DFT (PBE) gives Ni8GeSi7 (Pm) a d_min(Ge–first shell) of 2.348 Å and a longest Ge bond length in the first coordination shell of 2.729 Å.

r2SCAN meta-GGA gives Sn2Ge2SeTe3 (Cm) a d_min(Ge–first shell) of 2.818 Å and a longest Ge bond length in the first coordination shell of 3.396 Å.

DFT (PBEsol) gives SnGe3Si12 (Cm) a d_min(Ge–first shell) of 2.377 Å and a longest Ge bond length in the first coordination shell of 2.441 Å.

DFT (PBEsol) gives Sn2GeSi3N8 (Pm) a d_min(Ge–first shell) of 1.831 Å and a longest Ge bond length in the first coordination shell of 1.840 Å.

DFT (PBEsol) gives GeSi2O6 (C222) (+0.8% uniaxial strain along [001]) (remark: doubtful) a d_min(Ge–first shell) of 1.749 Å and a longest Ge bond length in the first coordination shell of 1.749 Å.

DFT (PBE) gives GeC (germanium carbide) (Pm) a d_min(Ge–first shell) of 2.031 Å and a longest Ge bond length in the first coordination shell of 2.231 Å.

DFT (PBEsol) predicts that Ge3Si3N8 (Pm) has a d_min(Ge–first shell) of 1.809 Å and a longest Ge bond length in the first coordination shell of 1.868 Å.

rev-vdW-DF2 gives Sn2Ge2SSe3 (Pm) a d_min(Ge–first shell) of 2.440 Å and a longest Ge bond length in the first coordination shell of 2.648 Å.

DFT (PBEsol) gives ZrPt3Si3Ge (Pm) a d_min(Ge–first shell) of 2.461 Å and a longest Ge bond length in the first coordination shell of 2.801 Å.